Computed values

Mg4HgAl2Te8 [I-4m2] by r²SCAN+rVV10 => effective electron mass m_n* in the direction of lowest mass 0.16 m₀, electron effective mass in the heaviest direction 0.19 m₀, CB to CB+1 separation ΔE at the CBM k-point 0.73 eV, smallest splitting between the lowest and next conduction bands near the conduction band minimum 0.69 eV, magnitude of the exchange splitting of the conduction band edge 0.00 eV, lowest hole effective mass in any crystal direction 1.76 m₀